Computed values

- ScHfGa2 [P4/mmm]: r²SCAN Sc 3d contribution to N(EF) in states per eV per Sc atom 0.98, Hf 5d contribution to N(EF) in states per eV per Hf atom 0.86, Ga 4s contribution to N(EF) in states per eV per Ga atom 0.037, Ga 4p contribution to N(EF) in states per eV per Ga atom 0.24
- BaMg6In4 [P-6m2]: r²SCAN Ba 5d contribution to N(EF) in states per eV per Ba atom 0.39, In 5s contribution to N(EF) in states per eV per In atom 0.039, In 5p contribution to N(EF) in states per eV per In atom 0.50
- Co2RhIr3 [R-3m, #166]: r²SCAN Co 3d contribution to N(EF) in states per eV per Co atom 0.98, Rh 4d contribution to N(EF) in states per eV per Rh atom 1.02, Ir 5d contribution to N(EF) in states per eV per Ir atom 1.05
- RhPd2Pt5 [Fmmm, #69]: r²SCAN Rh 4d contribution to N(EF) in states per eV per Rh atom 1.32, Pd 4d contribution to N(EF) in states per eV per Pd atom 0.88, Pt 5d contribution to N(EF) in states per eV per Pt atom 1.05
- MgNiGe2 [Cmcm, #63]: r²SCAN Ni 3d contribution to N(EF) in states per eV per Ni atom 0.37, Ge 4s contribution to N(EF) in states per eV per Ge atom 0.10, Ge 4p contribution to N(EF) in states per eV per Ge atom 0.24
- Pd5SbSe [P4/mmm, #123]: r²SCAN Pd 4d contribution to N(EF) in states per eV per Pd atom 0.51, Sb 5s contribution to N(EF) in states per eV per Sb atom 0.20, Sb 5p contribution to N(EF) in states per eV per Sb atom 0.64, Se 4p contribution to N(EF) in states per eV per Se atom 0.58
- Y2MgPt3Ga4 [P-4m2]: r²SCAN Y 4d contribution to N(EF) in states per eV per Y atom 0.81, Pt 5d contribution to N(EF) in states per eV per Pt atom 0.28, Ga 4s contribution to N(EF) in states per eV per Ga atom 0.038, Ga 4p contribution to N(EF) in states per eV per Ga atom 0.51
- Ti5Ta5Mo2 [C2/m, #12]: r²SCAN Ti 3d contribution to N(EF) in states per eV per Ti atom 1.29, Ta 5d contribution to N(EF) in states per eV per Ta atom 0.82, Mo 4d contribution to N(EF) in states per eV per Mo atom 0.66
- Sc3Ag4Zn4 [Immm, #71]: r²SCAN Sc 3d contribution to N(EF) in states per eV per Sc atom 1.15, Ag 4d contribution to N(EF) in states per eV per Ag atom 0.056, Zn 3d contribution to N(EF) in states per eV per Zn atom 0.009
- Ru5Pt [P-62m, #189]: r²SCAN Ru 4d contribution to N(EF) in states per eV per Ru atom 0.73, Pt 5d contribution to N(EF) in states per eV per Pt atom 0.46
- Ru2AlGe [P4/mmm, #123]: r²SCAN Ru 4d contribution to N(EF) in states per eV per Ru atom 0.78, Al 3p contribution to N(EF) in states per eV per Al atom 0.096, Ge 4s contribution to N(EF) in states per eV per Ge atom 0.050, Ge 4p contribution to N(EF) in states per eV per Ge atom 0.10
- Pt3Bi4 [C2/m, #12]: r²SCAN Pt 5d contribution to N(EF) in states per eV per Pt atom 0.30, Bi 6s contribution to N(EF) in states per eV per Bi atom 0.048, Bi 6p contribution to N(EF) in states per eV per Bi atom 0.47
- BaRh2Sn3 [Cmcm]: r²SCAN Ba 5d contribution to N(EF) in states per eV per Ba atom 0.35, Rh 4d contribution to N(EF) in states per eV per Rh atom 0.43, Sn 5s contribution to N(EF) in states per eV per Sn atom 0.038, Sn 5p contribution to N(EF) in states per eV per Sn atom 0.27
- Ca2Pd2Bi3 [C2/m, #12]: r2SCAN+rVV10 Ca 3d contribution to N(EF) in states per eV per Ca atom 0.37, Pd 4d contribution to N(EF) in states per eV per Pd atom 0.20, Bi 6s contribution to N(EF) in states per eV per Bi atom 0.047, Bi 6p contribution to N(EF) in states per eV per Bi atom 0.44
- Sc3Zr2 [C2/c, #15]: r²SCAN Sc 3d contribution to N(EF) in states per eV per Sc atom 1.19, Zr 4d contribution to N(EF) in states per eV per Zr atom 1.22
- NiCuBi [P4/nmm]: r²SCAN Ni 3d contribution to N(EF) in states per eV per Ni atom 0.93, Cu 3d contribution to N(EF) in states per eV per Cu atom 0.12, Bi 6s contribution to N(EF) in states per eV per Bi atom 0.037, Bi 6p contribution to N(EF) in states per eV per Bi atom 0.51
- TaNiTe2 [P21/c, #14]: r2SCAN+rVV10 Ni 3d contribution to N(EF) in states per eV per Ni atom 0.36, Ta 5d contribution to N(EF) in states per eV per Ta atom 0.82, Te 5s contribution to N(EF) in states per eV per Te atom 0.007, Te 5p contribution to N(EF) in states per eV per Te atom 0.16
- Th2CoAu [P21/m, #11]: r²SCAN Th 6d contribution to N(EF) in states per eV per Th atom 0.72, Th 5f contribution to N(EF) in states per eV per Th atom 0.19, Co 3d contribution to N(EF) in states per eV per Co atom 0.40, Au 5d contribution to N(EF) in states per eV per Au atom 0.052
- Ca2Au6GeSi [Pmmn]: r²SCAN Ca 3d contribution to N(EF) in states per eV per Ca atom 0.26, Au 5d contribution to N(EF) in states per eV per Au atom 0.063, Ge 4s contribution to N(EF) in states per eV per Ge atom 0.045, Ge 4p contribution to N(EF) in states per eV per Ge atom 0.36, Si 3p contribution to N(EF) in states per eV per Si atom 0.32
- YSc2Ag4Si4 [Immm, #71]: r²SCAN Y 4d contribution to N(EF) in states per eV per Y atom 0.50, Sc 3d contribution to N(EF) in states per eV per Sc atom 0.43, Ag 4d contribution to N(EF) in states per eV per Ag atom 0.055, Si 3p contribution to N(EF) in states per eV per Si atom 0.17
- Y2Ru2In [P4/mbm, #127]: r²SCAN Y 4d contribution to N(EF) in states per eV per Y atom 0.36, Ru 4d contribution to N(EF) in states per eV per Ru atom 0.80, In 5s contribution to N(EF) in states per eV per In atom 0.023, In 5p contribution to N(EF) in states per eV per In atom 0.29
- BaMnZnP [P4/nmm, #129]: r2SCAN+rVV10 Ba 5d contribution to N(EF) in states per eV per Ba atom 0.70, Mn 3d contribution to N(EF) in states per eV per Mn atom 0.49, Zn 3d contribution to N(EF) in states per eV per Zn atom 0.006, P 3p contribution to N(EF) in states per eV per P atom 0.041
- W2Mn2Fe2GaAl [P-4m2, #115]: r²SCAN W 5d contribution to N(EF) in states per eV per W atom 0.21, Mn 3d contribution to N(EF) in states per eV per Mn atom 0.40, Fe 3d contribution to N(EF) in states per eV per Fe atom 0.37, Ga 4s contribution to N(EF) in states per eV per Ga atom 0.008, Ga 4p contribution to N(EF) in states per eV per Ga atom 0.088, Al 3p contribution to N(EF) in states per eV per Al atom 0.11
- GdRhZn [Pnma, #62]: r²SCAN Gd 5d contribution to N(EF) in states per eV per Gd atom 0.58, Gd 4f contribution to N(EF) in states per eV per Gd atom 0.037, Rh 4d contribution to N(EF) in states per eV per Rh atom 0.28, Zn 3d contribution to N(EF) in states per eV per Zn atom 0.008
- Y5Al2Ge [I4/mcm]: r²SCAN Y 4d contribution to N(EF) in states per eV per Y atom 0.85, Al 3p contribution to N(EF) in states per eV per Al atom 0.31, Ge 4s contribution to N(EF) in states per eV per Ge atom 0.005, Ge 4p contribution to N(EF) in states per eV per Ge atom 0.085
- Sc3RhInAl2Ge2 [Amm2, #38]: r²SCAN Ge 4p contribution to N(EF) in states per eV per Ge atom 0.075
- LiSr2Ge3 [Fmmm]: r²SCAN Sr 4d contribution to N(EF) in states per eV per Sr atom 0.20, Ge 4s contribution to N(EF) in states per eV per Ge atom 0.003, Ge 4p contribution to N(EF) in states per eV per Ge atom 0.18
- Ba2In2Al [C2/m, #12]: r²SCAN Ba 5d contribution to N(EF) in states per eV per Ba atom 0.44, In 5s contribution to N(EF) in states per eV per In atom 0.023, In 5p contribution to N(EF) in states per eV per In atom 0.46, Al 3p contribution to N(EF) in states per eV per Al atom 0.24
- LaSc2Pd9 [P4/mmm]: r²SCAN La 5d contribution to N(EF) in states per eV per La atom 0.46, La 4f contribution to N(EF) in states per eV per La atom 0.031, Sc 3d contribution to N(EF) in states per eV per Sc atom 0.33, Pd 4d contribution to N(EF) in states per eV per Pd atom 0.25
- NiInZrSe3 [Cmcm, #63]: r²SCAN Ni 3d contribution to N(EF) in states per eV per Ni atom 1.12, In 5s contribution to N(EF) in states per eV per In atom 0.067, In 5p contribution to N(EF) in states per eV per In atom 0.034, Zr 4d contribution to N(EF) in states per eV per Zr atom 0.20, Se 4p contribution to N(EF) in states per eV per Se atom 0.20
- Hf2AuC [R-3m, #166]: r²SCAN Hf 5d contribution to N(EF) in states per eV per Hf atom 0.69, Au 5d contribution to N(EF) in states per eV per Au atom 0.12, C 2p contribution to N(EF) in states per eV per C atom 0.075
- Zr3MnN [Cmcm, #63]: r²SCAN Zr 4d contribution to N(EF) in states per eV per Zr atom 0.77, Mn 3d contribution to N(EF) in states per eV per Mn atom 0.65, N 2p contribution to N(EF) in states per eV per N atom 0.069